Simulation summary

| Compound | Space group | Method | Remark | Result |
|---|---|---|---|---|
| Ag2RbPSe4 | I222, no. 23 | r2SCAN+rVV10 shifted to the HSE06 gap | - | refractive index along the a axis at 589 nm 2.78; refractive index along the b axis at 589 nm 2.80; c-axis refractive index at 589 nm 2.59 |
| Na3Ce2TiSe6 | C2/m | r2SCAN+rVV10 | - | Ce local moment 1.01 μ_B; Ti local moment 0.86 μ_B |
| Ca2Sc3Sb4 | P21/c | r2SCAN+rVV10 | metallic, and in good metals electrons carry most of the heat | bulk-to-shear modulus ratio 1.61; longitudinal speed of sound 4.71 km/s; shear sound velocity 2.75 km/s; mean sound speed 3.05 km/s; Debye temperature TD 307 K; κ_min 0.65 W/m·K |
| Rh2In2Sn intermetallic | P4/mbm, no. 127 | r2SCAN | - | Rh 4d PDOS per atom integrated over occupied states 8.5; centre of gravity of the occupied Rh 4d states with respect to the Fermi energy -2.49 eV; In 5s PDOS per atom integrated over occupied states 1.0; centre of gravity of the occupied In 5s states with respect to the Fermi energy -6.36 eV; In 5p PDOS per atom integrated over occupied states 2.0; centre of gravity of the occupied In 5p states with respect to the Fermi energy -3.82 eV |
| Ba4As2ICl | P2/m | HSE06 | - | calculated direct band gap 1.66 eV; calculated band gap in the presence of spin-orbit coupling 1.63 eV; calculated direct band gap with SOC 1.63 eV |
| ordered Ba0.5Sr0.5Nb2O6 | P4/mmm, no. 123 | r2SCAN | - | density ρ 5.21 g/cm^3 |
| YScV2O8 (yttrium scandium vanadium oxide) | I-4m2, no. 119 | r2SCAN | - | V/N 12.5 A^3/atom |
| Y2Co intermetallic | Pnma, no. 62 | r2SCAN | - | D(EF) 1.07 per eV per atom |
| Ag5SiO4 | Pnnm, no. 58 | r2SCAN | - | n-type DOS effective mass 1.2 mₑ; effective density of states at the conduction band edge at 300 K 3.2e+19 per cm³; energy offset of the second conduction band from the first 0.00 eV; mh* 1.9 mₑ; valence-band density-of-states effective mass 1.8 mₑ; VB effective density of states at 300 K 5.9e+19 per cm³ |
| YNb3Fe8 | P3m1 | r2SCAN | - | Y 4d projected DOS at the Fermi level (states/eV per Y atom) 0.29; Nb 4d projected DOS at the Fermi level (states/eV per Nb atom) 1.28; Fe 3d projected DOS at the Fermi level (states/eV per Fe atom) 0.51 |
| Sr3Ga2Al intermetallic | P21/c, no. 14 | r2SCAN | - | Ga 4s PDOS per atom integrated over occupied states 1.4; centre of gravity of the occupied Ga 4s states with respect to the Fermi energy -5.84 eV; Ga 4p PDOS per atom integrated over occupied states 2.9; centre of gravity of the occupied Ga 4p states with respect to the Fermi energy -1.71 eV; Al 3p PDOS per atom integrated over occupied states 2.6; centre of gravity of the occupied Al 3p states with respect to the Fermi energy -2.11 eV |
| monoclinic FeCaO3 | - | r2SCAN+U | - | mean Bader atomic volume of calcium 11.1 Å3; mean Bader atomic volume of iron 6.7 Å3; mean Bader atomic volume of oxygen 11.9 Å3 |
| Sc3PdAl3Ge2 (scandium palladium aluminum germanide) | P-62m, no. 189 | r2SCAN | - | Sc 3d PDOS per atom integrated over occupied states 1.9; centre of gravity of the occupied Sc 3d states with respect to the Fermi energy -2.30 eV; Pd 4d PDOS per atom integrated over occupied states 9.3; centre of gravity of the occupied Pd 4d states with respect to the Fermi energy -4.59 eV; Al 3p PDOS per atom integrated over occupied states 2.3; centre of gravity of the occupied Al 3p states with respect to the Fermi energy -3.95 eV |
| K3PuO4(OH)2·2H2O | P21/c, no. 14 | r2SCAN | - | calculated electronic band gap 2.01 eV |
| Fe2Ba2Si2C | C2/m, no. 12 | r2SCAN | - | stiffness coefficient c44 20.8 GPa; stiffness coefficient c55 28.6 GPa; stiffness coefficient c66 32.0 GPa; stiffness coefficient c15 -10.4 GPa; stiffness coefficient c25 5.2 GPa; stiffness coefficient c35 -9.3 GPa |
| Ca3Ag2Br8 (calcium silver bromide) | C2/m, no. 12 | r2SCAN+rVV10 | - | calculated direct band gap 3.54 eV |
| Ba2Ca3InAl5 intermetallic | P-6m2, no. 187 | r2SCAN | - | V/N 28.3 A^3/atom |
| NaBe2BO3F2 | C2, no. 5 | r2SCAN | - | bandgap (r2SCAN, SOC not included) 6.80 eV |
| Sc2Pd3 intermetallic | Cmcm, no. 63 | r2SCAN | - | interband imaginary permittivity ε″ at 0.5 eV 78; interband imaginary permittivity ε″ at 0.75 eV 44; interband imaginary permittivity ε″ at 1 eV 27; interband imaginary permittivity ε″ at 1.25 eV 15; interband imaginary permittivity ε″ at 1.5 eV 10; interband imaginary permittivity ε″ at 2 eV 8.5 |
| BaCuSe2O6 | C2/c, no. 15 | r2SCAN | - | n-type DOS effective mass 15 mₑ; effective density of states at the conduction band edge at 300 K 1.4e+21 per cm³; E(next same-spin CB) − E(lowest CB) 0.00 eV; valence-band density-of-states effective mass 14 mₑ; VB effective density of states at 300 K 1.4e+21 per cm³; splitting between the top valence band and the next same-spin band 0.00 eV |
| Ba2CeNiO5 | Cmc21 | r2SCAN+U | - | ΔEf -2.75 eV atom⁻¹ |
| CoPt2 | P-3m1 | r2SCAN | - | Co 3d PDOS per atom integrated over occupied states 7.6; centre of gravity of the occupied Co 3d states with respect to the Fermi energy -2.66 eV; Pt 5d PDOS per atom integrated over occupied states 9.0; centre of gravity of the occupied Pt 5d states with respect to the Fermi energy -3.69 eV |
| K2HfWO6 (potassium hafnium tungsten oxide) | Fm-3m, no. 225 | r2SCAN | - | me* 0.54 mₑ |
| Li3Ag4Zn2 intermetallic | P-3m1, no. 164 | r2SCAN | - | ωp 7.38 eV; RMS Fermi velocity 10.5 ×10⁵ m/s; product of resistivity and mean free path 9.95 ×10⁻¹⁶ Ω m²; ωp,min 6.13 eV; largest principal plasma frequency 7.94 eV; resistivity–mean free path product along the best axis 8.70 ×10⁻¹⁶ Ω m² |